Within r2SCAN+rVV10, the band of the Hf-O stretch of OH bonded to Hf (mixed with the bend of OH bonded to Hf; the 2nd highest in wavenumber of 3 such; one mode per cell) at the reacting site before the step Hf-O-H* + SiCl4 → Hf-O-SiCl3* + HCl (earlier: HfCl4 binds at O-H and loses Cl as HCl, then H2O replaces the grafted group's Cl with OH, releasing HCl (three times)) on α-cristobalite SiO₂(101) with a single-silanol density of 4.9 nm⁻² (1.6 nm² supercell) is found to have a mean length of the bonds involved in the stretch of 1.984 Å and an axial component of the bond's Cartesian interatomic force constant of 17.5 eV/Å².